Computed values

[r2SCAN+U shifted to the HSE06 gap] PaNiLiO4 [Imma, #74]: refractive index at long wavelengths = 1.94, electronic permittivity = 3.78, refractive index at 589 nm = 1.98, birefringence at long wavelengths = 0.155, birefringence at 589 nm = 0.163, Abbe number = 38
[r2SCAN+rVV10 shifted to the HSE06 gap] C16H38N4O4 [P-1, #2]: refractive index at long wavelengths = 1.59, electronic permittivity = 2.52, refractive index at 589 nm = 1.60, birefringence at long wavelengths = 0.063, birefringence at 589 nm = 0.067, Abbe number = 65